DFT results

According to DFT (PBEsol), ZnInAsSe (R3m) has an E_form of -0.38 eV per atom.
At the OFR2 level, tetragonal Hf8 Sn1 (#139) (remark: doubtful: it includes the strain energy of another functional's geometry) shows an E_form of -0.11 eV per atom.
According to MS-PBEl, TaGeTe4 (Cmc21) (remark: doubtful: it includes the strain energy of another functional's geometry) has an E_form of -0.19 eV per atom.
At the DFT (r2SCAN) level, tetragonal Al3 Au1 Ga3 La1 (#99) shows an E_form of -0.48 eV per atom.